Calculated properties

* Ba2MgAl3Ge4 [P-4m2]: r2SCAN meta-GGA ε″ (interband, 0.5 eV) 19, ε″ (interband, 0.75 eV) 14, ε″ (interband, 1 eV) 12, ε″ (interband, 1.25 eV) 12, ε″ (interband, 1.5 eV) 10, ε″ (interband, 2 eV) 16
* orthorhombic Cs₂KAlP₂ [Ibam]: r2SCAN+rVV10 shifted to the HSE06 gap theoretical absorption threshold measured from the band-gap energy 0.14 eV, absorption threshold for vertical transitions at α = 10 μm⁻¹ 2.62 eV, α at 589 nm (direct transitions only) 1.2 per μm, η_max of an ideal 0.5 μm thick solar cell (direct transitions only) 19.5 %
* triclinic Ni₇Cu₄Zn [P1̄]: r2SCAN meta-GGA single-crystal elastic constant C45 1.2 GPa, single-crystal elastic constant C46 -34.9 GPa, single-crystal elastic constant C56 -0.1 GPa
* orthorhombic PtSn(NH₃)₄Cl₆ [Cmce]: r2SCAN with spin–orbit coupling hole-band spin splitting 0.00 meV, VB spin-splitting coefficient α 0.00 eV Å, magnitude of the conduction-band spin splitting 0.00 meV, conduction-band spin-splitting constant α 0.00 eV Å
* Cd3BeSe4 [P-43m]: r2SCAN+rVV10 electron density-of-states effective mass 0.14 m0, effective DOS Nc (T = 300 K) 1.3e+18 per cm³, CB1–CB2 separation 1.80 eV, hole effective mass mh* 1.1 m0, mdh* 5.0 m0, hole effective density of states (Nv) at 300 K 2.8e+20 per cm³
* cubic Tm₂MgSe₄ [Fd3̄m]: r2SCAN+rVV10 single-crystal elastic constant C11 80.3 GPa, single-crystal elastic constant C12 51.6 GPa, single-crystal elastic constant C44 29.4 GPa
* V4Ru5Ir [C2/m]: r2SCAN meta-GGA CIELAB lightness L* 85, CIELAB a* 1, b* (CIELAB color) -2, chroma (C*ab) 2
* hexagonal CaNi₂Al₃ [P6/mmm]: r2SCAN meta-GGA bare intraband plasma frequency ħω_p 5.03 eV, minimum unscreened plasma energy over polarizations 4.65 eV, lowest-energy plasmon 15.11 eV, negative of the ratio of the real to the imaginary part of the permittivity at 633 nm 0.12, solar-weighted absorptance of an optically thick sample 39 %, luminous transmittance T_lum for a 10 nm thin film 35 %
* LuB12 [Fm-3m]: r2SCAN meta-GGA real relative permittivity (n² − k²) at 633 nm 8.3, imaginary part of the dielectric constant at a wavelength of 633 nm 4.6
* tetragonal ordered TiNiIrGa₀.₅Al₀.₅ [P4̄m2]: r2SCAN meta-GGA ρλ figure of merit along the worst transport axis 43.4 ×10⁻¹⁶ Ω m²
* cubic K₂SiH₆: r2SCAN meta-GGA dNN(Si–H) 1.60 angstrom, dNN(K–H) 2.76 angstrom
* NdGa3(BO3)4 [R32]: r2SCAN meta-GGA VB1–VB2 splitting 0.33 eV